Calculated properties

r2SCAN gives orthorhombic ScZr5Al2 [Pbam, no. 55] a Bader partial charge averaged over Sc sites of 1.16 e, a Bader partial charge averaged over Zr sites of 0.32 e and a Bader partial charge averaged over Al sites of -1.38 e.
r2SCAN gives orthorhombic Y4NiPt3 [Pmm2, no. 25] a Bader partial charge averaged over Y sites of 1.69 e, a Bader partial charge averaged over Ni sites of -1.26 e and a Bader partial charge averaged over Pt sites of -1.84 e.
r²SCAN+rVV10 gives monoclinic Cs2SnI4Br2 [C2/m, no. 12] a Bader partial charge averaged over Cs sites of 0.84 e, a Bader partial charge averaged over Sn sites of 1.49 e, a Bader partial charge averaged over I sites of -0.49 e and a Bader partial charge averaged over Br sites of -0.60 e.
r²SCAN+rVV10 gives rhombohedral TlAg2AsCl6 [R3, no. 146] a Bader partial charge averaged over Tl sites of 0.77 e, a Bader partial charge averaged over Ag sites of 0.62 e, a Bader partial charge averaged over As sites of 1.36 e and a Bader partial charge averaged over Cl sites of -0.56 e.
r2SCAN gives orthorhombic Dy2ZnS4 [Pnma, no. 62] a Bader partial charge averaged over Dy sites of 2.01 e, a Bader partial charge averaged over Zn sites of 0.95 e and a Bader partial charge averaged over S sites of -1.24 e.
r2SCAN gives orthorhombic Mg2MnVN4 [Pmn2_1, no. 31] a Bader partial charge averaged over Mg sites of 1.71 e, a Bader partial charge averaged over Mn sites of 1.50 e, a Bader partial charge averaged over V sites of 1.96 e and a Bader partial charge averaged over N sites of -1.72 e.
r²SCAN+U predicts that Li2SrNpCl8 [P2/m] has a Bader partial charge averaged over Li sites of 0.92 e, a Bader partial charge averaged over Sr sites of 1.65 e, a Bader partial charge averaged over Np sites of 2.37 e and a Bader partial charge averaged over Cl sites of -0.73 e.
r2SCAN gives gamma-brass Fe2Zn11 a Bader partial charge averaged over Fe sites of -0.03 e and a Bader partial charge averaged over Zn sites of 0.01 e.